{"formula": "Ga6AlP7", "sg": "R3m, #160", "xc": "revPBE+D3(BJ)", "calculated Eg [eV]": 1.64}